Calculated properties

formula; case; method; remark; thermochemical threshold energy at 0 K [eV]
the gas-phase dissociative electron attachment e⁻ + SiMe2(OSiH3) → SiMe(OSiH3) + CH3⁻; -; CCSD(T)//ωB97X-D3(BJ); not checked against measurements; 2.22
gas-phase dissociative electron attachment e⁻ + GeH2MeCl → GeH2Cl + CH3⁻; -; ωB97M-V//ωB97X-D3(BJ); not checked against measurements; 3.31
gas-phase dissociative electron attachment e⁻ + Rh(acac)(CO) → Rh(acac)⁻ + CO; acac: acetylacetonato; PBE0-D3(BJ)//ωB97X-D3(BJ); "not checked against measurements; a ground state's spin is unsure"; 1.76
gas-phase DEA reaction Cl2O + e⁻ → ClO + Cl⁻; -; B2GP-PLYP-D3(BJ)//ωB97X-D3(BJ); not checked against measurements; -2.14
gas-phase dissociative ionization e⁻ + BMe2(NCO) → BMe2⁺ + NCO + 2 e⁻; -; CCSD(T)//ωB97X-D3(BJ); not checked against measurements; 11.93
gas-phase ion-pair formation e⁻ + WF5(OSiMe3) → WF5⁻ + OSiMe3⁺ (rearranged) + e⁻; -; r2SCAN-D4//ωB97X-D3(BJ); not checked against measurements; 8.89
gas-phase dissociative electron attachment e⁻ + As(OMe)2 → As(OMe)⁻ + OCH3; -; ωB97M-V//ωB97X-D3(BJ); not checked against measurements; 2.12
the gas-phase dissociative ionization e⁻ + SnH2(NMe2)2 → SnH(NMe2)2 + H⁺ + 2 e⁻; -; PBE0-D3(BJ)//ωB97X-D3(BJ); not checked against measurements; 16.43
the gas-phase dissociative electron attachment e⁻ + ZnCl2(AsH3) → ZnCl2⁻ + AsH3; -; PBE0-D3(BJ)//ωB97X-D3(BJ); not checked against measurements; -0.79
gas-phase dissociative ionization e⁻ + FeCpMe(CO) → FeCp(CO) + CH3⁺ + 2 e⁻; -; PBE0-D3(BJ)//ωB97X-D3(BJ); not checked against measurements; 11.72
the gas-phase ion-pair formation e⁻ + IrH(chd) → IrH⁻ + chd⁺ + e⁻; chd: 1,3-cyclohexadiene; PBE0-D3(BJ)//ωB97X-D3(BJ); not checked against measurements; 9.71
gas-phase ion-pair formation e⁻ + W(iPr)F5 → W(iPr)F4⁺ + F⁻ + e⁻; -; PBE0-D3(BJ)//ωB97X-D3(BJ); not checked against measurements; 8.93
dissociative electron capture by gaseous HfH4 to give HfH3⁻ and atomic hydrogen; -; r2SCAN-D4//ωB97X-D3(BJ); "not checked against measurements; a ground state's spin is unsure"; 2.66
the gas-phase ion-pair formation e⁻ + CoS2 → CoS⁺ + S⁻ + e⁻; -; ωB97M-V//ωB97X-D3(BJ); "not checked against measurements; a ground state's spin is unsure"; 8.79
gas-phase dissociative ionization e⁻ + CF3OCH3 → CF3O⁺ (much stretched) + CH3 + 2 e⁻; parent molecule: methyl trifluoromethyl ether; PBE0-D3(BJ)//ωB97X-D3(BJ); DFT may falsely share the charge between the ion's pieces; 16.71
the gas-phase dissociative electron attachment e⁻ + TiEtCl3 → TiEtCl2⁻ (rearranged) + Cl; -; CCSD(T)//ωB97X-D3(BJ); "not checked against measurements; some of this molecule's thresholds have a large triples correction"; 3.02
the gas-phase ion-pair formation e⁻ + WO2I → WO2⁺ + I⁻ + e⁻; -; CCSD(T)//ωB97X-D3(BJ); "not checked against measurements; some of this molecule's thresholds have a large triples correction"; 9.10
the gas-phase dissociative ionization e⁻ + GaBr3(PMe3) → GaBr2(PMe3)⁺ + Br + 2 e⁻; -; r2SCAN-D4//ωB97X-D3(BJ); not checked against measurements; 9.79
gas-phase dissociative ionization e⁻ + ZnMeEt → ZnMe + C2H5⁺ + 2 e⁻; -; B2GP-PLYP-D3(BJ)//ωB97X-D3(BJ); not checked against measurements; 10.91
the gas-phase dissociative ionization e⁻ + NiO(OH) → NiO + OH⁺ + 2 e⁻; -; B2GP-PLYP-D3(BJ)//ωB97X-D3(BJ); "not checked against measurements; spin-contaminated"; 16.71
the gas-phase dissociative ionization e⁻ + Mg(NCO)2 → Mg(NCO)⁺ + NCO + 2 e⁻; -; ωB97M-V//ωB97X-D3(BJ); not checked against measurements; 12.47
the gas-phase dissociative electron attachment e⁻ + Se(NMe2) → Se + NMe2⁻; -; ωB97M-V//ωB97X-D3(BJ); not checked against measurements; 1.99
e + SnH(CF3) → H + Sn(CF3)+ + 2e (dissociative ionization, gas phase); -; PBE0-D3(BJ)//ωB97X-D3(BJ); not checked against measurements; 10.20
e + GeCl2I → I + GeCl2+ + 2e (dissociative ionization, gas phase); -; B2GP-PLYP-D3(BJ)//ωB97X-D3(BJ); not checked against measurements; 10.92
gas-phase dissociative electron attachment e⁻ + GaH2(NEtMe) → GaH2⁻ + NEtMe; -; B2GP-PLYP-D3(BJ)//ωB97X-D3(BJ); not checked against measurements; 2.41
the gas-phase dissociative ionization e⁻ + SnBr4 → SnBr3 + Br⁺ + 2 e⁻; -; CCSD(T)//ωB97X-D3(BJ); not checked against measurements; 14.64
the gas-phase dissociative ionization e⁻ + GeH2Et2 → GeHEt2⁺ + H + 2 e⁻; -; CCSD(T)//ωB97X-D3(BJ); not checked against measurements; 10.24
the gas-phase dissociative ionization e⁻ + AlH2I → AlH2 + I⁺ + 2 e⁻; -; B2GP-PLYP-D3(BJ)//ωB97X-D3(BJ); not checked against measurements; 13.87
gas-phase DEA reaction ReO2Cl2 + e⁻ → ReOCl2 + O⁻; -; ωB97M-V//ωB97X-D3(BJ); not checked against measurements; 3.96
gas-phase dissociative ionization e⁻ + GeH3(NHtBu) → GeH2(NHtBu)⁺ + H + 2 e⁻; -; ωB97M-V//ωB97X-D3(BJ); not checked against measurements; 9.75
gas-phase dissociative ionization e⁻ + GaMe2(SiMe3) → GaMe(SiMe3) + CH3⁺ + 2 e⁻; -; r2SCAN-D4//ωB97X-D3(BJ); not checked against measurements; 13.02
gas-phase dissociative ionization e⁻ + BH(NMe2) → B(NMe2)⁺ + H + 2 e⁻; -; ωB97M-V//ωB97X-D3(BJ); not checked against measurements; 11.29